Compound, Case, Theory, Remark, C_Q (e²qQ/h) of ⁶⁷Zn [MHz]
amorphous In-Zn-O with In:Zn = 1:5, "Zn atom (bonded to 4 O at 1.93 to 2.28 Å), defect-free, quenched sample 4", LAK on r2SCAN geometries, such values missed their lab check; a learned potential made the glass, 25.6